Computed values

When Ti3Rh4Au [P4/mmm] is calculated with r2SCAN, the electronic density of states N(E_F) with SO coupling is 0.50 per eV per atom.

We ran r2SCAN on TaPt6In [P4/mmm] and found that its electronic density of states N(E_F) with SO coupling is 0.14 per eV per atom.

When La3Mg2Bi6 [C2/m] is calculated with r²SCAN+rVV10, the electronic density of states N(E_F) with SO coupling is 0.14 per eV per atom.

When NbIr2Zn [I4/mmm] is calculated with r2SCAN, the electronic density of states N(E_F) with SO coupling is 0.33 per eV per atom and the cohesive energy including spin-orbit coupling is 5.71 eV per atom.